PBEsol predicts that Si: the Si(001) surface with 1 C, 2 Cl and 1 Si added, structure d1462d has an energy relative to the initial configuration of -2.18 eV.
PBEsol predicts that HfO2: monoclinic HfO2 with 1 Al added, and 1 Hf and 2 O removed, in charge state +1, structure 6f14eb has an energy relative to the initial configuration of -0.24 eV.